Calculated properties

compound	space group	system	theory	net spin on the atom (in its Voronoi cell) [electrons]
m-hafnium oxide	-	La–Zr defect pair (La(Hf)–Zr(Hf)), charge +2, spin 3/2, about C1 symmetry, nucleus: La with 7 O at 2.34 to 2.42 Å, part of the defect, 4.31 Å from the atom with the most spin	r2SCAN on HSE06 geometries	0.043
ordered Hf0.5Zr0.5O2	Pc	La–W defect pair (La(Hf)–W(Hf)), polar orthorhombic phase, Hf and Zr in alternate (001) planes, charge -1, spin 1, about C1 symmetry, nucleus: Hf with 7 O at 2.04 to 2.24 Å, 3.48 Å from the atom with the most spin	PBEsol on HSE06 geometries	0.007